First-principles data

DFT (PBE) run on monoclinic AlGaIn2P2As2 (space group #6), (010) in-plane biaxial strain of +3.6% finished: unit cell dimension a = 7.019 Å, lattice parameter b = 4.033 Å, cell length c = 7.409 Å, volumetric mass density = 4.261 g cm⁻³, average nearest-neighbor distance = 2.509 Å, shortest As nearest-neighbour distance = 2.507 Å
rev-vdW-DF2 run on orthorhombic Mo3WTe8 (space group #44), (001) in-plane biaxial strain of -2.4% finished: computed direct gap E_g,dir = 0.882 eV
DFT (PBEsol) run on cubic BiAuLi2 (space group #216) finished: electronic DOS in a window of about ±0.2 eV centered on the Fermi energy = 0.121 states/eV per atom
rev-vdW-DF2 run on orthorhombic AlBN2 (space group #25) finished: CBM effective mass = 0.47 m_0
PET-OMat-S (machine-learned potential) run on TiNiGeSi (space group Pm) finished: cell volume per atom = 14.4 Å^3/atom
HSE06+D3(BJ) run on monoclinic Al4PAsSb2 (space group #6), at the lattice parameters of Ga4PAsSb2 finished: computed energy band gap = 1.38 eV
hybrid DFT (HSE06) run on orthorhombic TiC2O6 (space group #21) finished: computed direct gap E_g,dir = 4.508 eV
PET-OMat-S (machine-learned potential) run on cubic GaW3N (space group #221), uniaxial strain ε = -1.2% along [001] finished: cell volume per atom = 13.9 Å^3/atom